We ran r²SCAN on CaFe2O4-type Ho2BaO4 and found that its formation energy is -3.64 eV/atom.
When Ta3BN2 in Immm (temperature: 300) is calculated with PET-MAD, anharmonic (SCPH), static frequency at 300 K, on a structure that the potential relaxed and DFT didn't, the static frequency of the lowest-lying zone-centre optic mode at 300 K by SCPH with a machine-learning interatomic potential is 98 1/cm.
When trigonal PdNa2C2 in P-3m1 is calculated with r²SCAN+rVV10, the formation energy is 0.00 eV/atom.
We ran Meep, on r²SCAN on orthorhombic Ag3Pd2Nd in Imm2 and found that its polarization contrast ratio of the wire grid at a wavelength of 365 nm is 20.7 dB and its WGP transmittance T at λ = 365 nm is 64 %.
We ran r²SCAN+U with the gap of HSE06, with independent particles on K3Ni2O4 in Cmcm and found that its extinction coefficient k of the film at 193 nm is 0.94 and its Re(ñ) of the film at 193 nm is 1.81.
We ran phonons at Γ and the response to a field (r²SCAN+rVV10) on Mg2CdSe3 in Cc and found that its static relative permittivity supplied to AMSET is 7.5 and its effective polar-mode energy Epo is 32 meV.
When the cubic Sn4Ni3Th3 (110) surface in I-43d (spin polarisation off) is calculated with r²SCAN, the E_surf is 1.21 J/m2.
When trigonal CdCaSeS in P3m1 is calculated with r²SCAN+rVV10, the formation energy is -1.44 eV/atom.
We ran r²SCAN on ilmenite-type zinc metastannate and found that its mass density is 6.76 g cm⁻³, its formation energy with respect to competing phases is 55 meV per atom and its atomization energy per atom is 4.37 eV/atom.
When B2O3 (P3121) is measured, the size of the birefringence is 0.033 (hexagonal) and the refractive index is 1.648 (hexagonal, at 589 nm). When alpha-boron trioxide in P3121 is calculated with r²SCAN, of the electrons alone, at long wavelengths, the birefringence Δn is 0.018 and the refractive index is 1.640.
When BaS3 in Aea2 is calculated with r²SCAN+rVV10, the modulus of rigidity (G) is 7 GPa and the Young's modulus is 21 GPa.
In the lab, ZnAs2 (P21/c) shows a formation enthalpy of -41.8 kJ/mol (single crystal, 298.15 K). We ran r²SCAN on monoclinic zinc diarsenide in P21/c and found that its formation energy is -0.17 eV/atom.
We ran HSE06 on V2O3F3 in P1 and found that its calculated smallest direct band-gap energy Eg,dir is 2.16 eV.
When tetragonal chromium tantalate in I41md is calculated with Boltzmann equation in r²SCAN (remark: without scattering by spins), the max-to-min anisotropy ratio of the phonon thermal conductivity at 300 K from r²SCAN BTE calculations is 1.09, the lowest directional κL at 300 K (r2SCAN, phonon BTE) is 15.00 W/m-K and the lattice thermal conductivity (κxx + κyy + κzz)/3 at 300 K in r2SCAN is 15.45 W/m-K.
When monoclinic YLiSiO4 in P21/c is calculated with HSE06, the calculated smallest direct band-gap energy Eg,dir is 6.97 eV and the calculated band gap with SOC is 6.97 eV.
We ran a learned potential, at 300 K with vibrations, on a structure that the potential relaxed and DFT didn't on Ca4MnTiO8 in P-1 and found that its volume at 300 K from a machine-learned potential including vibrational effects is 12.00 A^3/atom.
We ran r²SCAN+rVV10 on FeCo6 in R-3 and found that its largest atomic magnetic moment is 2.87 μ_B, its μ0M is 2.09 T, its magnitude of the spin polarization at the Fermi level is 65 % and its E(lowest non-FM order) − E(FM) is 178 meV per magnetic atom.
We ran r²SCAN on the cubic Al2Ti3O (110) surface in P4132 and found that its E_vac − EF is 4.04 eV.
We ran perturbation theory (r²SCAN+U) on ZrSiO3 in R-3 and found that its ε∞ used in AMSET is 5.3.
We ran r²SCAN on orthorhombic In3Sc7 in Cmmm and found that its mass density is 4.73 g cm⁻³, its formation energy with respect to competing phases is 63 meV per atom, its atomization energy per atom is 3.92 eV/atom and its DOS at the Fermi level is 0.63 per eV per atom.
We ran r²SCAN on β-strontium orthosilicate in P21/c and found that its static dielectric constant κ is 12.3.
When YAP (yttrium orthoaluminate) is calculated with r²SCAN, the κL along a at 600 K (BTE, r2SCAN) is 4.97 W/m-K, the component of the lattice thermal conductivity tensor along b at 600 K (DFT-r2SCAN, BTE) is 6.08 W/m-K, the lattice thermal conductivity κL in the c direction at 600 K from the phonon BTE with the r2SCAN functional is 5.81 W/m-K, the thermal-conductivity-weighted median phonon mean free path at 600 K from r2SCAN BTE calculations is 27.0 nm, the direction-averaged phonon thermal conductivity of the isotopically pure crystal at 600 K from the Boltzmann transport equation with r2SCAN is 5.63 W/m-K and the four-phonon scattering fraction for heat-carrying modes at 600 K from the Boltzmann transport equation with r2SCAN is 6.6 %.
When tetragonal BiCu2Y5 in I4/mcm is calculated with r²SCAN, the modulus of rigidity (G) is 22 GPa and the Young's modulus is 58 GPa.
As measured, In2O3 (Ia-3) has a band gap of 2.89 eV. When Rh2O3(II)-type indium(III) oxide is calculated with HSE06, the calculated energy gap is 2.53 eV.